[transition-state theory with Eckart tunneling on r2SCAN-D4//ωB97X-D3(BJ)] homogeneous gas reaction in which RhCl(CO)2 and AlH3 swap ligands to yield RhH(CO)2 and AlH2Cl (remark: not checked against measurements; in ωB97M-V at 300 °C it's limited by collisions, so only an upper bound; overstated, as the saddle lies below the reactants; the pair may be trapped as a complex): log10 of the high-pressure-limit rate constant (cm³ molecule⁻¹ s⁻¹) at 100 °C = -9.4, log10 of the high-pressure-limit rate constant (cm³ molecule⁻¹ s⁻¹) at 200 °C = -9.3, log10 of the high-pressure-limit rate constant (cm³ molecule⁻¹ s⁻¹) at 300 °C = -9.3, log10 of the high-pressure-limit rate constant (cm³ molecule⁻¹ s⁻¹) at 400 °C = -9.2